Computed values

Compound	Symmetry	Case	Theory	Remark	Cleavage energy [J/m2]
PbBr2	Cmce	2D form, 1 monolayer	rev-vdW-DF2	-	0.16
FeS	P4/nmm	2D form, 2-layer	PBE+D3(BJ)	doubtful	0.53
ordered SnS1.25Se0.75	P3m1	2D form, 1 monolayer	MACE-MPA-0+D3(BJ) (machine-learned potential)	-	0.36
BiSbTe3	R3m	2D form, 3-layer	PET-MAD-S 1.6+D3(BJ) (machine-learned potential)	-	0.35
ordered GaTe0.5Se0.5	R3m	2D form, 2-layer	DFT-LDA	-	0.18
ordered Sn0.375Ge0.625S0.375Se0.625	Pm	2D form, 2-layer	rev-vdW-DF2	doubtful	0.45
ordered SnS1.75Se0.25	Cm	2D form, 2-layer	PBE+D3	-	0.33
PbSi3C3Sn	R3m	2D form, 1 monolayer	rev-vdW-DF2	-	0.46
PtZrS2Se2	Pm	2D form, 4-layer	r²SCAN+D3(BJ)	-	0.42
Bi3Se4	R-3m	sheet, 1 layer	PBE+D3(BJ)	doubtful	0.39
ε-InSe	P-6m2	sheet, 2 layers	PET-OMat-S+D3(BJ) (machine-learned potential)	-	0.32
PdTaNbSe6	Cm	sheet, 2 layers	PBE+D3(BJ)	-	0.56
ordered Hf0.5Ti0.5NCl	P2_1/m	2D form, 1 monolayer	PET-MAD-S 1.6+D3(BJ) (machine-learned potential)	-	0.25
CdCl2	R-3m	2D form, 2-layer	PBE+D3(BJ)	-	0.20
ordered Sb2S1.5Te1.5	C2/m	2D form, 2-layer	PBE+D3(BJ)	-	0.40
WSSe	P-3m1	2D form, 1 monolayer	DFT-LDA	doubtful: it includes the strain energy of another functional's geometry	0.33